Simulation summary

LAK on r2SCAN geometries predicts that an In atom (bonded to 5 O; 2.79 Å from the defect) at interstitial H (charge -1; as H on metal; nearest metals Zn at 1.8 Å, In at 1.9 Å, In at 2.8 Å, Ga at 2.8 Å and In at 3.1 Å) in amorphous InGaZnO4 with a low mass density of 5.24 g cm⁻³ (remark: such values missed their lab check, which had only other elements; a learned potential made the glass; usually not the lowest form at this charge) has a nuclear quadrupole interaction constant C_Q(¹¹⁵In) of 127 MHz.